DFT results

| Formula | Case | Functional | Remark | Result |
|---|---|---|---|---|
| the reaction Co(iPr-amd)2* → Co(CH3CH(CH3)NC(CH2)NCH(CH3)CH3)(iPr-amd)* + H* on Si-terminated CoSi2(111) precovered with 6.1 Co per nm² | 1.49 nm² cell, iPr-amd: N,N'-diisopropylacetamidinate | rev-vdW-DF2 | this method missed its lab check on clean surfaces' barriers; the program warned about an electronic state | activation energy from the adsorbed reactant 0.85 eV; E_TS − E(gas-phase reactant) -3.03 eV |
| Si2Cl6* → 2 SiCl3* on I-precovered, Si-terminated NbSi2(10-12) (5.2 I nm⁻²) | in-plane cell area 1.53 nm² | RPBE//rev-vdW-DF2 | only an estimate, as no saddle converged; the reactant is unbound in this method, so this means little | activation energy from the adsorbed reactant 2.40 eV |
| the reaction CH4* → CH3* + H* on Si-terminated tetragonal WSi2(112) precovered with 4.8 CH3 per nm² | 1.24 nm² cell | r2SCAN+rVV10//rev-vdW-DF2 | the same calculation in rev-vdW-DF2 missed its lab check on clean surfaces' barriers | activation energy from the adsorbed reactant 2.22 eV; reverse E_a relative to isolated adsorbed products 1.53 eV; E_TS − E(gas-phase reactant) 2.08 eV; difference in gas-referenced transition-state energy between the covered and clean surfaces (covered − clean) 0.81 eV |
| SiBrCl* → SiCl* + Br* on the Si-terminated Mo5Si3(110) surface | - | r2SCAN+rVV10//rev-vdW-DF2 | the same calculation in rev-vdW-DF2 missed its lab check | activation energy from the adsorbed reactant 0.64 eV |
| reaction SiN(CH2CH(CH3)(O))(CH3)2* → dmap* + Si* on Ni(111) | dmap: 1-dimethylamino-2-propoxide | rev-vdW-DF2 | this method missed its lab check | activation energy from the adsorbed reactant 0.30 eV |
| decomposition of surface-bound MoOCl4 to surface-bound MoOCl3 and Cl on Mo(321) with 16.2 coadsorbed B atoms per nm² | in-plane cell area 1.11 nm² | r2SCAN+rVV10//rev-vdW-DF2 | the same calculation in rev-vdW-DF2 missed its lab check on clean surfaces' barriers; it may split as it lands; the search may have missed a lower arrangement of the layer | activation energy from the adsorbed reactant 0.00 eV |
| Si3H8(ads) → SiH3SiH2SiH2(ads) + H(ads) on MoSi2(112) (tetragonal, Si termination, Br precoverage 6.5 nm⁻²) | in-plane cell area 1.24 nm² | RPBE//rev-vdW-DF2 | the surface itself rearranges; the layer has a lower arrangement that the search missed; the layer rearranges into a higher form than its reference, and a lower one may exist; the reactant is unbound in this method, so this means little | activation energy from the adsorbed reactant 1.79 eV |
| reaction EtCpH* → (EtCp)* + H* on Al-terminated Ni2Al3(10-11) | EtCpH: 1-ethylcyclopentadiene | r2SCAN+rVV10//rev-vdW-DF2 | the same calculation in rev-vdW-DF2 missed its lab check | activation energy from the adsorbed reactant 0.63 eV; E_TS − E(gas-phase reactant) -1.47 eV |
| elementary step Hf(NH)F2* → HfF2* + NH* on HfN(100) with mixed Hf/N termination | - | optB88-vdW//rev-vdW-DF2 | the same calculation in rev-vdW-DF2 missed its lab check | activation energy from the adsorbed reactant 1.95 eV |
| ALD surface step Ru(CH3C(O)CHC(CH2)O)* → Ru* + CH3C(O)CHC(CH2)O* on the Al/Ru-terminated RuAl(110) slab | - | r2SCAN+rVV10//rev-vdW-DF2 | the same calculation in rev-vdW-DF2 missed its lab check; the saddle has no imaginary mode on a rigid slab; the slab's lower magnetic state isn't used | activation energy from the adsorbed reactant 0.70 eV |
| the reaction H2O2* → 2 OH* on Rh(111) precovered with 1.9 (EtCp) per nm² | 1.57 nm² cell | optB88-vdW//rev-vdW-DF2 | the same calculation in rev-vdW-DF2 missed its lab check on clean surfaces' barriers; the top lies below the separated reactants or products | activation energy from the adsorbed reactant -0.04 eV; reverse E_a relative to isolated adsorbed products 2.83 eV |
| dissociation of adsorbed CH3CHCH3 into adsorbed CH3CHCH2 and H on Si/Ti-terminated C54 TiSi2(131) (a < b < c setting) | - | optB88-vdW//rev-vdW-DF2 | the same calculation in rev-vdW-DF2 missed its lab check | activation energy from the adsorbed reactant 0.69 eV |
| reaction Co(iPr-amd)2* → Co(iPr-amd)* + iPr-amd* on Co/Si-terminated CoSi(100) precovered with 1.9 N(CH3)2 per nm² | 1.56 nm² cell, iPr-amd: N,N'-diisopropylacetamidinate | RPBE//rev-vdW-DF2 | close to its periodic image, so may depend on the cell's size; the barrier may be far too high, as the path may not begin at the reactant's lowest pose; the surface itself rearranges; the layer rearranges into a higher form than its reference, and a lower one may exist; only an estimate, as no saddle converged; may be bound too weakly, as this method favours another spin; the reactant is unbound in this method, so this means little | activation energy from the adsorbed reactant 2.51 eV |
| reaction Ru(chd)(CO)3* → Ru(chd)(CO)2* + CO* on Ru(0001) precovered with 7.5 CO per nm² | 1.59 nm² cell, chd: 1,3-cyclohexadiene | rev-vdW-DF2 | this method missed its lab check on clean surfaces' barriers | activation energy from the adsorbed reactant 0.21 eV; E_TS − E(gas-phase reactant) -3.18 eV; difference in gas-referenced transition-state energy between the covered and clean surfaces (covered − clean) 0.35 eV |
| CH2OH* → HCHO* + H* on Si-terminated ZrSi2(021) (c < a < b) | - | rev-vdW-DF2 | this method missed its lab check | activation energy from the adsorbed reactant 0.74 eV |
| elementary step H2O* → OH* + H* on PF3-covered Ir(111) with 2.9 preadsorbed PF3 per nm² | in-plane cell area 1.03 nm² | RPBE//rev-vdW-DF2 | - | activation energy from the adsorbed reactant 1.00 eV; reverse E_a relative to isolated adsorbed products 0.47 eV; difference in gas-referenced transition-state energy between the covered and clean surfaces (covered − clean) 0.12 eV |